AM05 predicts that Au3SbBi2 [Cmcm] (remark: doubtful: it includes the strain energy of another functional's geometry) has an E<sub>form</sub> of 0.04 eV atom⁻¹. r²SCAN predicts that Ca<sub>4</sub>Al<sub>5</sub>NiO<sub>13</sub> [P1, no. 1] (dopants far apart) has a M<sub>tot</sub> per cell of 6 μ_B and a largest atomic spin magnetic moment of 1.972 μ_B. SevenNet-l3i5 (machine-learned potential) predicts that BaMgAu2Cd [C2] has a modulus of rigidity (Hill average) of 12.47 GPa, a Hill Young's modulus E<sub>H</sub> of 34.18 GPa, a maximum zone-centre vibrational frequency of the computational cell of 223.6 cm-1, a Poisson's ratio ν<sub>H</sub> in the Hill approximation of 0.370, a speed of sound (longitudinal, polycrystalline) of 2.688 km/s and a transverse acoustic velocity v<sub>T</sub> in polycrystalline form of 1.221 km/s. PET-OMat-S (machine-learned potential) predicts that Ge at the Sb position in Ba<sub>2</sub>LaSbO<sub>6</sub> [C2/m, no. 12] (substituted fraction x = 1/4) has a substitution energy of 1.20 eV. MACE-MPA-0 (machine-learned potential) gives BaGeAs (11-20) [P-6m2, no. 187] (9.2 Å thin film) a γ<sub>surf</sub> of 0.37 J m⁻². optB88-vdW gives neutral vanadium on the Mg site in MgVF<sub>6</sub> [R-3, no. 148] (calculated in a cell of 32 atoms) a DOS within ~0.4 eV of E<sub>F</sub> of 0.475 states/eV per atom, a spin polarization near E<sub>F</sub> of 99.97 %, a M<sub>tot</sub> per cell of 7 μ_B and a largest atomic spin magnetic moment of 1.714 μ_B. SCAN predicts that Cu<sub>7</sub>Ag [P-6m2, no. 187] (remark: doubtful: it includes the strain energy of another functional's geometry) has an E<sub>form</sub> of 0.07 eV atom⁻¹. rev-vdW-DF2 predicts that NbTe<sub>2</sub>Se [Pm, no. 6] has an E<sub>form</sub> of -0.42 eV atom⁻¹. HSE06 gives the (10-10) surface of Na3Ba3As2Bi [P-62m] (14.2 Å film) a γ<sub>surf</sub> of 0.52 J m⁻². MACE-MPA-0 (machine-learned potential) gives Sr<sub>2</sub>NiH<sub>5</sub> [I4mm, no. 107] a volume per atom of 13.3 Å³/atom. SCAN+rVV10 gives neutral Zr on the Sn site in Zr<sub>6</sub>RhSn [Pm-3, no. 200] (32-site supercell, all Δμ = 0 relative to the elemental phases) (remark: doubtful: it includes the strain energy of another functional's geometry) a defect formation enthalpy ΔH<sub>f</sub> of 2.22 eV. GGA-PBEsol predicts that the (100) surface of TaCoNi [I4mm] (4.7 Å film) has a calculated electronic band gap of 0.00 eV.